Task: estimate the HSE06 result for La on Dy's site in Dy2O3 (space group Ia-3) (on the 8a site with 6 O neighbours at a mean 2.28 Å) (remark: this charge state isn't settled).
Answer: distance from the La atom to its nearest neighbour, O (charge +2) 2.29 Å and displacement of the La atom from the lattice site (charge +2) 0.07 Å

Task: estimate the HSE06 result for La on Nb's site in B-Nb2O5 (space group C2/c).
Answer: distance from the La atom to its nearest neighbour, O (charge +2) 2.29 Å, displacement of the La atom from the lattice site (charge +2) 0.40 Å, distance from the La atom to its nearest neighbour, O (charge +1) 2.25 Å, displacement of the La atom from the lattice site (charge +1) 0.35 Å, distance from the La atom to its nearest neighbour, O (charge 0) 2.27 Å and displacement of the La atom from the lattice site (charge 0) 0.41 Å